Calculated properties

Within r²SCAN, N_O-P_Si in hafnon (HfSiO4) (charge 0, atom: P with 1 N at 1.55 Å and 3 O at 1.57 to 1.58 Å, part of the defect) is found to have a ground-state q_Bader(P) of 3.64 e.
Within r²SCAN, the bound P–vacancy pair, with the vacancy on the N site, in trigonal tantalum nitride (Ta2N) (P-31m, No. 162) (lowest-energy N site, P coordinated to 6 Ta) is found to have a Bader charge on P of -1.68 e and a volume of the P atom's Bader basin of 15.9 Å^3.
Within r²SCAN, P_In-P_In in cubic InP (F-43m, No. 216) (charge -2, atom: P with 3 In at 2.52 to 2.53 Å, 2.2 Å from the defect) is found to have a ground-state q_Bader(P) of -0.68 e and a change in P Bader charge relative to the perfect crystal of 0.14 e.
Within r²SCAN, the point defect Pd_Ga in zinc-blende GaP (charge -3, atom: P with 3 Ga at 2.30 Å and 1 Pd at 2.31 Å, 2.3 Å from the defect) is found to have a ground-state q_Bader(P) of -0.62 e and a change in P Bader charge relative to the perfect crystal of 0.18 e.